At the r2SCAN+rVV10 level, a C6O3N6(21-30) slab (P63/m, #176) shows a surface energy of 0.13 J/m².
At the r2SCAN level, a Ba4Sn3O10(010) slab (Cmce, #64) shows a surface energy of 0.70 J/m².
At the r2SCAN+rVV10 level, a MgGa5(10-11) slab (P6/mmm, #191) (remark: perhaps lowered by a distortion) shows a surface energy of 0.25 J/m².
At the r2SCAN level, a Zr3As(120) slab (P42/n, #86) shows a surface energy of 1.76 J/m².
According to r2SCAN, the (20-1) surface of MoGeAs (C2/m) has a surface energy of 1.01 J/m².
According to r2SCAN, a Zr2O(11-21) slab (P312, #149) has a surface energy of 1.81 J/m².
At the r2SCAN level, the (110) surface of HfZrOs2 (Fm-3m) shows a surface energy of 2.67 J/m².
At the r2SCAN level, a tetragonal cesium perrhenate(001) slab (I41/amd, #141) (remark: perhaps lowered by a distortion) shows a surface energy of 0.15 J/m².
At the r2SCAN level, a Lu2CoRu3(10-11) slab (R-3m, #166) shows a surface energy of 2.19 J/m².
According to r2SCAN+rVV10, an Al2Te2Se(201) slab (Cc, #9) has a surface energy of 0.50 J/m².
At the r2SCAN+U level, the (100) surface of BiNiO(AsO4) (P-1, #2) shows a surface energy of 0.53 J/m².
According to r2SCAN, a Tl2(IO3)3(100) slab (P-1, #2) has a surface energy of 0.30 J/m².